Calculated properties

Formula & Space group & Functional & Formation energy [eV per atom] \\
\hline
AgMg$_5$S$_6$ & #12 & DFT (r2SCAN) & -1.34 \\
HfNbCr$_4$ & #216 & DFT (r2SCAN) & 0.10 \\
YbP & #225 & DFT (r2SCAN) & -1.44 \\
CuCd$_2$InSe$_4$ & #8 & r2SCAN+rVV10 & -0.60 \\
Sc2ZnAl3 & Pmm2 & DFT (r2SCAN) & -0.50 \\
Ca$_2$Cu$_3$Al$_9$ & #15 & DFT (r2SCAN) & -0.23 \\
Na$_5$CoF$_8$ & #65 & r2SCAN+U & -2.75 \\
Sc$_3$CuAl$_3$Ge$_2$ & #189 & DFT (r2SCAN) & -0.68 \\